DFT results

Task: estimate the r²SCAN on r²SCAN+rVV10 geometries result for a Bi atom (bonded to 3 N) of gaseous tris(dimethylamido)bismuth (Bi(NMe2)3) (isolated gas-phase molecule).
Answer: ground-state partial charge on Bi from Bader analysis 1.41 e and net Bader charge of the core-ionized bismuth atom, core-hole charge included 1.67 e

Q: What does r²SCAN+rVV10 give for isolated Bi atom on substrate-free 1H-WSe2 single layer with a same-side Se vacancy pair on nearest-neighbour sites of the upper face (where the adatom comes to rest after approaching the upper face)?
A: The QTAIM charge of Bi is 0.14 e, the m_Hirshfeld(Bi) is 0.19 Bohr magnetons, the total magnetisation is 1 Bohr magnetons and the shortest Bi–W interatomic distance is 2.85 Å.

Task: estimate the r2SCAN meta-GGA result for Bi_i in amorphous SiO2 (charge state q = +2, lowest-energy site per supercell, averaged over supercells) (remark: a learned potential made the glass).
Answer: QTAIM charge of Bi 1.52 e and total magnetisation 1 Bohr magnetons

Task: estimate the r2SCAN meta-GGA result for Bi_i in amorphous Si3N4 (charge state q = +2, lowest-energy site per supercell, averaged over supercells) (remark: a learned potential made the glass; the guest binds to a flaw of the glass in some cells).
Answer: QTAIM charge of Bi 1.21 e and total magnetisation 1 Bohr magnetons

Q: What does r²SCAN+rVV10 give for single Bi adatom on a free-standing pristine 1T-PtS2 monolayer (where the atom settles on the sheet)?
A: The QTAIM charge of Bi is 0.85 e, the m_Hirshfeld(Bi) is 0.54 Bohr magnetons, the total magnetisation is 1 Bohr magnetons, the shortest Bi–S interatomic distance is 2.50 Å and the shortest Bi–Pt interatomic distance is 2.71 Å.

Task: estimate the r2SCAN meta-GGA result for Bi on N's site at the I2 stacking fault on (0001) in GaN (P63mc) (charge 0).
Answer: QTAIM charge of Bi in the site adjacent to the fault plane -0.72 e, shortest interatomic distance from Bi at the site adjacent to the fault plane (closest site) 2.405 Å, bismuth Bader net charge away from the fault (bulk-like site) -0.75 e, shortest bond length of Bi in the bulk-like region away from the fault 2.411 Å and ΔV_rel at a site remote from the fault plane 26.6 Å3

Task: estimate the r2SCAN meta-GGA result for Bi substituting for Si (Bi_{Si}) in beta-Si3N4 (charge +1, atom: Bi with 4 N at 2.02 to 2.04 Å, part of the defect).
Answer: ground-state q_Bader(Bi) 2.11 e

Task: estimate the r²SCAN+rVV10 result for one Bi atom on free-standing pristine monolayer 1T-TiS2 (where it lands).
Answer: QTAIM charge of Bi 1.25 e, shortest Bi–S interatomic distance 2.54 Å and shortest Bi–Ti interatomic distance 3.20 Å

Task: estimate the r²SCAN+rVV10 result for Bi/GaS monolayer with one upper-face S monovacancy (one Bi atom, no substrate) (where the adatom comes to rest after approaching the upper face).
Answer: QTAIM charge of Bi 0.01 e, m_Hirshfeld(Bi) 0.48 Bohr magnetons, total magnetisation 1 Bohr magnetons and shortest Bi–Ga interatomic distance 2.69 Å

Q: What does r²SCAN (VASP) give for P-site Bi at the (111) ISF in AlP (#216) (charge state 0)?
A: The QTAIM charge of Bi in the site adjacent to the fault plane is -1.8 e, the d_min(Bi–Al) at the site closest to the fault plane is 2.621 Å, the distance of the Bi atom from its nominal position when occupying the site nearest the fault plane is 0.01 Å, the bismuth Bader net charge away from the fault (bulk-like site) is -1.8 e, the d_min(Bi–Al) far from the fault is 2.615 Å and the distance of the Bi atom from its ideal site in the bulk-like region far from the fault is 0.00 Å.

Task: estimate the rev-vdW-DF2 result for Bi adatom on free-standing 1L 1H-TaS2 with one top-face S atom exchanged for O (where the adatom comes to rest after approaching the upper face).
Answer: QTAIM charge of Bi 1.13 e, m_Hirshfeld(Bi) 0.00 Bohr magnetons, total magnetisation 0 Bohr magnetons, shortest Bi–O interatomic distance 2.25 Å, shortest Bi–S interatomic distance 2.65 Å and shortest Bi–Ta interatomic distance 3.00 Å

Task: estimate the r²SCAN+rVV10 result for isolated Bi atom on free-standing monolayer 1H-MoS2 with one ring bounded by three vacant S columns (where the atom settles on the sheet).
Answer: QTAIM charge of Bi 0.07 e, m_Hirshfeld(Bi) 0.05 Bohr magnetons, total magnetisation 1 Bohr magnetons and shortest Bi–Mo interatomic distance 2.79 Å

Q: What does r²SCAN (VASP) give for Ge-site Bi at the (111) ISF in Ge (#227) (net charge 0, dopant plus its carrier, as at high doping levels)?
A: The QTAIM charge of Bi in the site adjacent to the fault plane is 0.1 e, the d_min(Bi–Ge) at the site closest to the fault plane is 2.706 Å, the distance of the Bi atom from its nominal position when occupying the site nearest the fault plane is 0.00 Å, the bismuth Bader net charge away from the fault (bulk-like site) is 0.0 e, the d_min(Bi–Ge) far from the fault is 2.697 Å and the distance of the Bi atom from its ideal site in the bulk-like region far from the fault is 0.00 Å.

Q: What does r2SCAN meta-GGA give for Bi on N's site at the coherent twin boundary on (111) in BN (F-43m) (a rotation twin, charge 0)?
A: The QTAIM charge of Bi in the site adjacent to the fault plane is 0.09 e, the shortest interatomic distance from Bi at the site adjacent to the fault plane (closest site) is 1.968 Å, the bismuth Bader net charge away from the fault (bulk-like site) is 0.11 e, the shortest bond length of Bi in the bulk-like region away from the fault is 1.964 Å and the ΔV_rel at a site remote from the fault plane is 22.5 Å3.

Task: estimate the r2SCAN meta-GGA result for an extra bismuth atom in CH2-bridged organosilicate glass (SiCOH) with a CH2 bridge fraction of 0.25 (q = 0, cell-to-cell mean) (remark: the glass is a bond-switching model).
Answer: Bader charge of Bi at the start of migration 0.31 e, net magnetic moment (spin) before the hop 2.3 Bohr magnetons, minimum Bi–neighbour separation at the beginning of the migration path 2.88 Å and E_strain of the glass (initial state of migration) 1.55 eV

Q: What does r²SCAN on r²SCAN+rVV10 geometries give for a Bi atom (bonded to 3 Cl) of gaseous bismuth trichloride (BiCl3) (isolated gas-phase molecule)?
A: The ground-state partial charge on Bi from Bader analysis is 1.55 e and the net Bader charge of the core-ionized bismuth atom, core-hole charge included is 1.83 e.